Q: What does r2SCAN meta-GGA give for Ni₄Si₃P in Pm?
A: The E_f is -0.5 eV per atom.

Q: What does optB86b-vdW give for Ti2CH2 in P3m1?
A: The E_f is -0.7 eV per atom.

Q: What does r²SCAN+D4 give for TiNbTe₄ in P2/m?
A: The E_f is -0.7 eV per atom.

Task: estimate the HSE06 hybrid DFT result for YGeAsO₆ in P312.
Answer: E_f -2.2 eV per atom

Q: What does r2SCAN meta-GGA give for Ti₅Sn₂H₈ in P4/mmm?
A: The E_f is -0.5 eV per atom.

Q: What does r2SCAN meta-GGA give for La₄Ir₂Sn₃Ge₂ in C2/m?
A: The E_f is -0.8 eV per atom.

Task: estimate the r2SCAN meta-GGA result for Sc2Mo3Ni in R-3m.
Answer: E_f -0.1 eV per atom

Q: What does r²SCAN+rVV10 give for PbLuMn₂Te₈ in Amm2?
A: The E_f is -0.5 eV per atom.

Q: What does DFT (PBEsol) give for TaMo₃Tc₄ in Im-3m?
A: The E_f is 0.0 eV per atom.

Task: estimate the r2SCAN meta-GGA result for ScGa₃S₆ in P-31c.
Answer: E_f -1.1 eV per atom

Task: estimate the r2SCAN meta-GGA result for lutetium pyrosilicate (Lu₂Si₂O₇) in P4₁2₁2.
Answer: E_f -3.5 eV per atom

Q: What does HSEsol give for K₃Na₃Sc₂In₄O₁₂ in C2/m?
A: The E_f is -2.1 eV per atom.

Task: estimate the DFT (PBEsol) result for Ni₃In₂Ga in P-6m2.
Answer: E_f -0.3 eV per atom

Task: estimate the r2SCAN meta-GGA result for Lu₃Pd₈Sb₄ in Fm-3m.
Answer: E_f -0.8 eV per atom

Q: What does optB86b-vdW give for Ca₂Hf₂N₃ in R-3m?
A: The E_f is -1.5 eV per atom.

Task: estimate the vdW-DF3-opt2 result for LiN₂ in R-3m.
Answer: E_f -0.4 eV per atom

Task: estimate the r2SCAN meta-GGA result for In₆Sn₅ in I4/mmm.
Answer: E_f 0.1 eV per atom

Task: estimate the DFT (PBEsol) result for CaCuZn4 in P-6m2.
Answer: E_f -0.2 eV per atom

Task: estimate the r2SCAN meta-GGA result for ZnSnO₂F₂ in Pmma.
Answer: E_f -2.2 eV per atom

Q: What does r²SCAN+U give for Pb2MnUO6 in R3?
A: The E_f is -2.3 eV per atom.

Task: estimate the r2SCAN meta-GGA result for tristrontium tungstate (Sr₃WO₆) in R-3c.
Answer: E_f -3.0 eV per atom

Task: estimate the r2SCAN meta-GGA result for La₂Rh₅PtB₄ in Pmmm.
Answer: E_f -0.7 eV per atom

Task: estimate the r²SCAN+D4 result for Bi3S4 in R-3m.
Answer: E_f -0.3 eV per atom

Task: estimate the r²SCAN+rVV10 result for ScGeSe3 in P-31m.
Answer: E_f -1.1 eV per atom

Task: estimate the r2SCAN meta-GGA result for Sr4Dy2NiAl2O11 in Immm.
Answer: E_f -3.2 eV per atom

Task: estimate the r2SCAN meta-GGA result for Ni₂HgCd in Fdd2.
Answer: E_f 0.1 eV per atom

Task: estimate the r²SCAN+rVV10 result for CdSbAs in I2₁2₁2₁.
Answer: E_f -0.1 eV per atom

Q: What does r²SCAN+rVV10 give for Te4S in C2?
A: The E_f is 0.0 eV per atom.

Task: estimate the HSE06 hybrid DFT result for CsScBr4 in P21/c.
Answer: E_f -2.0 eV per atom

Q: What does HSE06 hybrid DFT give for SnTa₄O₁₁ in P2/c?
A: The E_f is -2.7 eV per atom.

Q: What does r2SCAN meta-GGA give for Mg4Zr12C3N13 in R-3m?
A: The E_f is -1.6 eV per atom.

Q: What does r2SCAN meta-GGA give for MgGa₂As₂ in R-3m?
A: The E_f is -0.4 eV per atom.